| compound | space group | theory | DOS near E<sub>F</sub> (about ±0.2 eV) [states/eV per atom] |
|---|---|---|---|
| ordered Mg<sub>0.5</sub>Zn<sub>0.5</sub>HfPt<sub>2</sub> | R-3m | LDA | 0.498 |